With r²SCAN+rVV10, we obtain for a neutral vacancy on the Zr sublattice in ZrTiS2Se2 (P-3m1) (vs. pure elements, 24 atoms/cell) a formation energy of 7.76 eV.
With GGA-PBEsol, we obtain for a neutral O vacancy (site 3 of 8) in SnGeSi6O16 (C2) (24-atom cell, from the pure elements) a formation energy of 3.75 eV.
Calculations on a neutral vacancy on the Te sublattice in Cd2TeSe (P-4m2) (vs. pure elements, 32 atoms/cell) with GGA-PBE yield a formation energy of 2.25 eV.
Calculations on a neutral In vacancy (site 3 of 4) in In4GaAs5 (Cm) (30-atom cell, from the pure elements) with WC (remark: doubtful: it includes the strain energy of another functional's geometry) yield a formation energy of 3.43 eV.
With r²SCAN, we obtain for neutral Al on the Ru site in Al4CuRu (R-3m) (vs. pure elements, 24 atoms/cell) (remark: doubtful: it includes the strain energy of another functional's geometry) a formation energy of 1.48 eV.
With SevenNet-l3i5 (machine-learned potential), we obtain for neutral interstitial O in hexagonal hafnium diboride (24-atom supercell, B-rich conditions) a formation energy of 0.88 eV.
With r²SCAN, we obtain for a neutral vacancy on the Th sublattice in TiThB4 (Cmmm) (vs. pure elements, 24 atoms/cell) a formation energy of 5.78 eV.
With rev-vdW-DF2, we obtain for neutral S on the Mo site in MoWS4 (P-3m1) (vs. pure elements, 48 atoms/cell) (remark: doubtful: it includes the strain energy of another functional's geometry) a formation energy of 5.95 eV.
With GGA-PBE, we obtain for a neutral Te self-interstitial in ZnCdTe2 (P3m1) (vs. pure elements, 36 atoms/cell) a formation energy of 1.56 eV.
With PBE+D3, we obtain for neutral Al on the Sb site in AlSb (aluminum antimonide) (P3m1) (in-plane strain: +1% biaxial, plane: (0001), cell size: 36 atoms, μ_Al at the Al-rich limit) (remark: doubtful: it includes the strain energy of another functional's geometry) a formation energy of 2.09 eV.
With SevenNet-l3i5 (machine-learned potential), we obtain for neutral interstitial Li in Ge3Si (R-3m) (32-atom supercell, Ge-rich conditions) a formation energy of -0.17 eV.
Calculations on a neutral Ge-on-Pt antisite (site 5 of 6) in Pt8Ge3Si5 (Cm) (32-atom cell, from the pure elements) with r²SCAN yield a formation energy of 3.28 eV.